{"compound": "zinc-blende GaAs", "space_group": "F-43m", "system": "vacancy of As next to a vacancy of Ga, charge +1, spin 1/2, about Cs symmetry, nucleus: As with 3 Ga at 2.45 Å, with the most spin", "method": "r2SCAN on HSE06 geometries", "remark": "sensitive to the k-mesh; rough, as it's sensitive to the k-mesh", "quadrupole coupling eQVzz/h of ⁷⁵As [MHz]": 61.5}